{"formula": "P4N4Br8", "sg": "I-4, #82", "xc": "r²SCAN+rVV10", "E_form [eV per atom]": -0.39}
{"formula": "Li2TcBr6", "sg": "P312", "xc": "r²SCAN+rVV10", "ρ [g/cm3]": 4.39, "energy relative to the most stable decomposition products [meV per atom]": 11, "cohesive energy of the solid [eV per atom]": 3.16}
{"formula": "CsCl-type TlBr", "sg": "Pm-3m", "measured": "density = 7.5 g/cm³ (cubic)", "xc": "vdW-DF-cx", "ρ [g/cm3]": 7.77}
{"formula": "PbAl2S4", "sg": "I422, #97", "xc": "HSE06 with spin-orbit coupling", "HSE06 direct–fundamental gap difference including SOC [eV]": 0.18, "Eg(HSE06) − Eg(HSE06+SOC) [eV]": 0.81}
{"formula": "Th(SeO3)2", "sg": "C2/c", "xc": "G0W0@r²SCAN (with r²SCAN's spin-orbit coupling added)", "theoretical direct bandgap Eg,dir (G0W0 with SOC) [eV]": 6.94, "lowest direct bandgap relative to the fundamental bandgap (one-shot GW with spin-orbit interaction) [eV]": 0.07}
{"formula": "MoCrB4", "sg": "R-3m, #166", "case": "no spin", "xc": "r²SCAN", "V/N [Å³/atom]": 8.6}
{"formula": "NiSbAs", "sg": "Pmn21, #31", "xc": "r²SCAN", "mismatch between the occupied parts of the Ni d band and the copper d band [eV]": 0.42}
{"formula": "Sc4Hf4Ni2Al9", "sg": "P-6m2, #187", "case": "no spin", "xc": "r²SCAN", "ρ [g/cm3]": 6.27, "cohesive energy of the solid [eV per atom]": 4.91, "DOS at the Fermi level [per eV per atom]": 0.83}